Simulation summary

Si–O bond cleavage in the silicon oxynitride cluster model Si(NH2)(OH)2-OSiH3 by HF2⁻ in aqueous solution, 3 additional explicit water molecules, 1 M etchant, associative mechanism by LC-ωPBE-D3(BJ)/SMD//B3LYP-D4 (remark: this method missed its lab check) -> G(product complex) − G(separated reactants) at 25 °C -6.7 kJ mol⁻¹
aqueous Si-Sn scission with HF as the etching species (Si(OH)3-SnH3 cluster for SiGeSn), 3 additional explicit water molecules, 1 M etchant, associative mechanism by ωB97M-V/C-PCM//B3LYP-D4 (remark: this method missed its lab check) -> G(product complex) − G(separated reactants) at 25 °C -85.3 kJ mol⁻¹
H3O⁺-mediated Si–N bond hydrolysis in Si(NH2)3–NHCH3 (SiCN cluster model) in aqueous solution, 3 additional explicit water molecules, 1 M etchant, associative mechanism by r2SCAN-D4/SMD//B3LYP-D4 (remark: this method missed its lab check) -> G(product complex) − G(separated reactants) at 25 °C -144.9 kJ mol⁻¹
the aqueous cleavage of the Ti-O bond of Ti(OH)3-OSi(OH)3 (a cluster model of a silicate of Ti) by H3PO4, 3 further explicit waters, etchant at 1 mol/L, a path on which the metal first binds the new group by ωB97M-V/C-PCM//B3LYP-D4 (remark: this method missed its lab check; includes the metal's uptake of water; the metal may hold too few waters; forms with a further bridge, which can be much lower, were left out) -> G(product complex) − G(separated reactants) at 25 °C 3.3 kJ mol⁻¹
aqueous cleavage of the Sn-O bond of Sn(OH)3-OSn(OH)2CH3 (a cluster model of a tin-oxo resist) by HF with H3O⁺, microsolvated by 3 additional H2O, c(preassociated etchant) = 1 mol/L, entering ligand first adds to the metal center by r2SCAN-D4/SMD//B3LYP-D4 (remark: this method missed its lab check; includes the metal's uptake of water; the metal may hold too few waters; forms with a further bridge, which can be much lower, were left out) -> G(product complex) − G(separated reactants) at 25 °C -81.5 kJ mol⁻¹
aqueous-phase water attack on the H-rich nitride or polysilazane model cluster SiH2(NH2)-NHSiH3 with rupture of the Si–N bond, +3 explicit H2O, pure H2O, associative by DLPNO-CCSD(T)/CBS//B3LYP-D4 plus ωB97M-V/SMD solvation (remark: this method missed its lab check) -> G(product complex) − G(separated reactants) at 25 °C -33.4 kJ mol⁻¹
Si-Si bond scission by OH⁻(aq) at the SiH2-SiH2 unit of cyclo-SiH2(SiH2)5 (a molecular model of a-Si), 3 additional explicit water molecules, 1 M etchant, associative mechanism by LC-ωPBE-D3(BJ)/SMD//B3LYP-D4 (remark: this method missed its lab check) -> G(product complex) − G(separated reactants) at 25 °C -42.0 kJ mol⁻¹
aqueous Ga-As scission with H3PO4 as the etching species (GaCl2(H2O)-AsH2 cluster for GaAs), 3 added explicit waters, c(etchant) = 1 mol/L, via initial addition of the new group to the metal by r2SCAN-D4/SMD//B3LYP-D4 (remark: this method missed its lab check; includes the metal's uptake of water; the metal may hold too few waters) -> G(product complex) − G(separated reactants) at 25 °C -14.6 kJ mol⁻¹